Computed values

When 193Ir Mössbauer spectroscopy of IrIn6Bi2 (Amm2) is calculated with r2SCAN+rVV10, the Ir IS vs. Ir metal is -0.41 mm/s.
When Na3CaIn3Cl8 (R-3m) is calculated with r2SCAN+rVV10, the electric field gradient V_zz at Na is 0.139 ×10²¹ V/m², the quadrupole asymmetry parameter for sodium is 0.79, the size of the Na NMR quadrupolar coupling C_Q is 0.350 MHz, the highest-frequency Na NQR line is 0.192 MHz, the electric field gradient V_zz at Ca is 0.31 ×10²¹ V/m² and the quadrupole asymmetry parameter for calcium is 0.00.
When Cs2CaVBr6 (R-3m) is calculated with r2SCAN+U+rVV10, the in-plane electron effective mass m*_ab is 14 mₑ.
We ran r²SCAN on PbBiInO6 (P42nm) and found that its cell volume per atom is 13.6 A^3/atom.